Computed values

cubic diindium trioxide, Cr$_{In}$, indium site of point symmetry C2, charge-neutral, total spin moment 3 μ$_B$ per defect by r2SCAN => d_Cr–O (2 nearest O) 2.03 Å, Cr–O stretching force constant for the 2 nearest O neighbors 3.3 eV/Å², chromium–oxygen separation for the 3rd to 4th closest neighbouring oxygen atoms 2.07 Å, k$_{stretch}$(Cr–O) for the 3rd–4th nearest O 2.2 eV/Å², d(Cr–O) for the 5th–6th nearest O atoms 2.08 Å, Cr–O stretching force constant for the 5th to 6th nearest O atoms 1.4 eV/Å²